Calculated properties

formula & space group & case & functional & remark & electron affinity χ [eV] \\
\hline
InGeS3 & P-31m & sheet, 4 layers & HSE06+D3 & - & 4.45 \\
triclinic AuGaTe$_{3}$ & P$\bar{1}$, triclinic & (010) facet, film thickness 19.2 Å & mBEEF & - & 4.78 \\
Mg2TaN3 & C2/c & (110) surface, 5.0 Å film & vdW-DF-C09 & - & 2.39 \\
monoclinic AgBO$_{2}$ & C2/c, monoclinic & (001) facet, film thickness 5.7 Å & r²SCAN & - & 3.95 \\
TlInTiF6 & Cm & (010) surface, 9.1 Å film & HSE & - & 3.15 \\
monoclinic SnPt$_{2}$S$_{2}$Se$_{4}$ & C2/m, monoclinic & atomically thin sheet, number of layers: 1 & optB86b-vdW & - & 4.59 \\
hexagonal LaPdP & P6$_{3}$/mmc, hexagonal & (11$\bar{2}$0) facet, film thickness 8.5 Å & HISS & - & 2.83 \\
CaPS$_{3}$ & - & neutral missing P atom in a sheet, cell size N$_{atoms}$ = 40 & r²SCAN & doubtful & 3.86 \\